Crystal & Symmetry & Case & Functional & Remark & E$_f$ [eV/atom] \\
\hline
BaMgO4 & C2 & - & DFT (LDA) & doubtful: it includes the strain energy of another functional's geometry & -2.05 \\
CrMoP2 & P-3m1 & 3 + 3 superlattice & DFT-PBEsol & - & -0.64 \\
cubic GaHfNiPd & F$\bar{4}$3m & - & WC & doubtful: it includes the strain energy of another functional's geometry & -0.63 \\
monoclinic AsAu$_4$K$_2$P & Pc & superlattice, 2/2 stacking & DFT-r2SCAN & - & -0.39 \\
tetragonal AlNbTaW & P4mm & superlattice, 1/1 stacking & DFT (LDA) & doubtful: it includes the strain energy of another functional's geometry & -0.09 \\
Ba2AgAuIn & Pmmm & 1 + 1 superlattice & PET-MAD-S 1.6 (machine-learned potential) & - & -0.57 \\
hexagonal Li$_2$NbO$_4$Ta & P$\bar{6}$m2 & superlattice, 3/3 stacking & DFT-HSE06 & - & -2.52 \\
trigonal silver aluminum sulfide (AgAlS$_2$) & P3m1 & - & RPA@r2SCAN & - & -0.97 \\